Calculated properties

[r2SCAN+rVV10] Al_5 cluster on clean Si-Co-Si-trilayer-terminated CoSi2(111), energetically preferred flat adsorption geometry (remark: the flat form isn't level): shortest Al-Al internuclear distance in the cluster = 2.59 Å, shortest distance to a surface Si atom = 2.45 Å, cluster net charge from Bader analysis = 4.85 e, cluster net spin magnetic moment from Hirshfeld analysis = 0.0 Bohr magnetons, cluster–support adhesion energy, E_adh (gas-phase cluster fixed in the adsorbed geometry as reference, positive for binding) = 13.22 eV